Calculated properties

Compound	Case	Functional	Remark	Result
clean anatase TiO₂(101) surface	surface Ti atom (bonded to 5 O, and to O of the adsorbate; 0.7 Å below the adsorbate-free surface's top heavy atom) beside intact adsorbed CF3COOH, areal coverage of 0.86 per square nanometer	r2SCAN ΔSCF on r2SCAN+rVV10 geometries	its lab check passed, but had no case like this; less sure for a transition metal in a compound	core-level Ti 2p3/2 binding-energy shift (relative to the substrate's own line) 0.12 eV; initial-state part of the Ti 2p3/2 shift (relative to the substrate's own line) -0.09 eV; final-state (screening) part of the Ti 2p3/2 shift (relative to the substrate's own line) 0.21 eV
pristine TiN (100) facet	surface Ti atom (bonded to 5 N, and to I of the adsorbate; 0.1 Å below the adsorbate-free surface's top heavy atom; one of 3 alike) beside reacted SiI4 (split into I3Si (on Ti) and I (on Ti)), areal coverage of 0.86 per square nanometer	RPBE ΔSCF on r2SCAN+rVV10 geometries	its lab check passed, but had no case like this; other products may be lower	core-level Ti 2p3/2 binding-energy shift (relative to the substrate's own line) 0.16 eV